First-principles data

Crystal; System; Theory; Remark; log₁₀(k_0/s⁻¹) at 25 °C, with the zero-point term absorbed into the prefactor k_0; log₁₀(k_0/s⁻¹) at 400 °C, with the zero-point term absorbed into the prefactor k_0; log₁₀(k_0/s⁻¹) at 900 °C, with the zero-point term absorbed into the prefactor k_0
amorphous HfSiO4; reaction Hf-O + CH3OH → Hf-OCH3 + H-O of one molecule with one Hf-O bond, at one 1.98 Å bond picked for a low transition state, with the attacked Hf bonded to 6 O, and the leaving O to 1 Si and 1 Hf at an angle of 142° to the bond; transition-state theory on r²SCAN+rVV10; "not checked against measurements; a learned potential made the glass; other bonds change too; the attacked bond doesn't fully break; a higher saddle may lie on the way; no tunnelling or back reaction"; 14.6; 13.5; 13.2